V_O+NH near the interface of amorphous HfO2 on amorphous In2O3, z = 5.4 Å into amorphous HfO2, with z = 0 at interface 1 by HSE06 (remark: one site in one model; a metastable level; the passivant doesn't stay bonded at the defect; the defect moves or rebonds away from this site; a nearby site is lower; a lower state of another sort isn't counted; includes a wider rearrangement of the stack; its depth differs with its charge; this method missed its lab check) -> defect level (+3/+2) above EV of a-In2O3 1.37 eV